Formula	Case	Theory	Remark	σ$_{armchair}$ (2D, tension positive) [N/m]	Stress along the zig-zag direction (2D, positive for tension) [N/m]
monolayer SnSe in the SnS structure	armchair-direction strain of +2%, laterally clamped, geometry optimization from a polar state	r2SCAN	not checked against measurements	0.27	0.33
an SnS-type monolayer of GeSe	at -4% biaxial strain, relaxed from a polar start	PBEsol	not checked against measurements	-3.29	-4.29
monolayer GeS in the SnS structure	+2% strain in the ZZ direction, AC lattice constant fixed, relaxed from a polar geometry	LDA	not checked against measurements	0.56	1.13